{"formula": "Ta3WB4", "sg": "Amm2", "xc": "r2SCAN meta-GGA", "shear modulus [GPa]": 225, "Young's modulus [GPa]": 544}
{"formula": "Li4Ni3Ti3Sb2O16", "sg": "Cm", "xc": "r2SCAN+U", "net magnetic moment [μB/atom]": 0.00}
{"formula": "AgCdGaTe3", "sg": "Cc", "case": "(33-1) surface", "xc": "r2SCAN+rVV10", "surface energy [J/m2]": 0.40}
{"formula": "Dy3CuSiS7", "sg": "P63", "xc": "r2SCAN meta-GGA", "remark": "4f moments left out", "net magnetic moment [μB/atom]": 0.00}
{"formula": "Cs3Er5P6S24", "sg": "Cc", "xc": "HSEsol", "volume [Å³/atom]": 27.1}
{"formula": "hexagonal antiperovskite Ba3BiN", "xc": "r2SCAN meta-GGA", "net magnetic moment [μB/atom]": 0.00}
{"formula": "SrPdTeO6", "sg": "P-31c", "xc": "r2SCAN+rVV10", "density [g/cm³]": 5.54, "energy above competing phases [meV/atom]": -59, "cohesive energy [eV/atom]": 4.46}
{"formula": "LiTiPd6", "sg": "P4/mmm", "xc": "r2SCAN meta-GGA", "volume [Å³/atom]": 14.6}
{"formula": "CaAg2Al3", "sg": "P6/mmm", "xc": "r2SCAN meta-GGA", "phonon-limited resistivity at 300 K [μΩ cm]": 10.7}
{"formula": "Cu2CdO4", "sg": "I41/a", "xc": "HSE06 hybrid DFT", "lattice thermal conductivity along a at 300 K by the Boltzmann equation in HSE06 [W/(m K)]": 6.08, "lattice thermal conductivity along b at 300 K by the Boltzmann equation in HSE06 [W/(m K)]": 6.08, "lattice thermal conductivity along c at 300 K by the Boltzmann equation in HSE06 [W/(m K)]": 8.98, "free path beyond which half of the heat is carried at 300 K by the Boltzmann equation in HSE06 [nm]": 32.3, "mean lattice thermal conductivity with one isotope of each element at 300 K by the Boltzmann equation in HSE06 [W/(m K)]": 7.13, "share of the heat-carrying phonons' scattering that is by four-phonon collisions at 300 K by the Boltzmann equation in HSE06 [%]": 7.3}
{"formula": "Zr3WN6", "sg": "Cmc21", "xc": "DD-RSH-CAM with spin-orbit coupling", "calculated band gap [eV]": 2.66}
{"formula": "Sc2BC2", "sg": "I4/mmm", "case": "spin-orbit: if heavy", "xc": "phonons alone in r2SCAN, at 300 K", "phonon-limited resistivity at 300 K in r2SCAN, with any correction for spin-orbit coupling [μΩ cm]": 20.33, "mean free path of electrons at 300 K in r2SCAN, with any correction for spin-orbit coupling [nm]": 8.0}
{"formula": "LiLa2MoO6", "sg": "P21/c", "xc": "r2SCAN+U with the gap of HSE06, with independent particles", "film's extinction coefficient k at 248 nm": 0.80, "film's refractive index n at 248 nm": 2.40}
{"formula": "BaPt", "sg": "P63/mmc", "xc": "r2SCAN+rVV10", "formation energy [eV/atom]": -0.85}
{"formula": "Ca16Zr9Ta7O41N7", "sg": "P1", "xc": "r2SCAN meta-GGA", "bulk modulus [GPa]": 167}
{"formula": "AuGaTeSe", "sg": "Cc", "xc": "HSE06 hybrid DFT", "calculated band gap [eV]": 1.95}
{"formula": "ordered AgInTe1.5Se0.5", "sg": "C2", "xc": "r2SCAN+rVV10", "formation energy [eV/atom]": -0.36}
{"formula": "ν-DyBO3", "sg": "P-1", "case": "gap: HSE06, wavelength: 589, thickness: 500", "xc": "r2SCAN with independent particles and HSE06's gap, where absorption reaches 1 per μm", "remark": "by direct transitions alone, 0.22 eV above the indirect gap", "photon energy at which absorption reaches 1 per μm [eV]": 7.53}
{"formula": "ErV3Co3Sn6", "sg": "P6mm", "xc": "r2SCAN meta-GGA", "remark": "4f moments left out; the magnetic order is undecided", "largest atomic moment [μB]": 1.48, "magnetisation [T]": 0.00, "size of the spin polarisation at Fermi level [%]": 0.00, "lead of parallel spins over the best other order [meV per magnetic atom]": -2}
{"formula": "HgCl2 (610) surface", "sg": "Pnma", "xc": "r2SCAN+rVV10", "surface energy [J/m2]": 0.20}
{"formula": "Sc5As2 (010) surface", "sg": "C2/c", "xc": "r2SCAN meta-GGA", "surface energy [J/m2]": 1.20}
{"formula": "Cd4ZnS5", "sg": "Cmc21", "xc": "r2SCAN+rVV10", "density [g/cm³]": 4.72, "energy above competing phases [meV/atom]": 4, "cohesive energy [eV/atom]": 3.06}
{"formula": "NbSe5", "sg": "C2/m", "xc": "rev-vdW-DF2", "calculated band gap [eV]": 0.00}
{"formula": "YZrFe4", "sg": "F-43m", "xc": "r2SCAN meta-GGA", "shear modulus [GPa]": 70, "Young's modulus [GPa]": 174}